tetragonal Ca2AgGa [P4/mmm] / r²SCAN / near-Fermi-level density of states (DOS, window half-width ≈ 0.2 eV): 0.603 states/eV per atom / Drude plasma energy ħω_p averaged over directions: 5.885 eV / in-plane Drude plasma frequency: 6.023 eV / intraband plasma energy for polarisation parallel to the c axis: 5.599 eV / (ρλ)_avg over directions: 11.12 10⁻¹⁶ Ω m² / in-plane ρ0 × λ (⊥ c): 10.56 10⁻¹⁶ Ω m²
tetragonal Y2ZrInO [P4/mmm] / HSE06 / near-Fermi-level density of states (DOS, window half-width ≈ 0.2 eV): 0.558 states/eV per atom
rhombohedral CGe2Si2 [R3m] / r²SCAN-L / near-Fermi-level density of states (DOS, window half-width ≈ 0.2 eV): 0.117 states/eV per atom
ScPdNiGa [F-43m] / HLE17 / near-Fermi-level density of states (DOS, window half-width ≈ 0.2 eV): 0.601 states/eV per atom / Fermi-surface average of vF: 5.132 10⁵ m/s
tetragonal ZrWAg [P4/nmm] / SG4 / near-Fermi-level density of states (DOS, window half-width ≈ 0.2 eV): 0.588 states/eV per atom
cubic TiNb3C4 [Pm-3m] / SCAN+rVV10 / near-Fermi-level density of states (DOS, window half-width ≈ 0.2 eV): 0.314 states/eV per atom
tetragonal HfZr4Cu [P4/mmm] / GGA-PBEsol / near-Fermi-level density of states (DOS, window half-width ≈ 0.2 eV): 1.107 states/eV per atom / arithmetic mean of the Voigt and Reuss shear moduli: 37.75 GPa / polycrystalline Young's modulus (Hill): 101.3 GPa / second-order elastic constant C11: 161.8 GPa / second-order elastic constant C12: 56.71 GPa / second-order elastic constant C13: 97.21 GPa
rhombohedral B5N2As3 [R3m], at 3 GPa / r²SCAN / near-Fermi-level density of states (DOS, window half-width ≈ 0.2 eV): 0.031 states/eV per atom